DFT results

B1 MgO, pair made of an interstitial hydrogen atom and fluorine substituting for oxygen (Hᵢ–F(O)), defect charge 0, point group C3v by HSE06 at r2SCAN's lattice => interatomic distance d_H–Mg from the defect H, averaged over 3 adjacent Mg atoms 1.765 Å, length of the defect's F-H bond 1.887 Å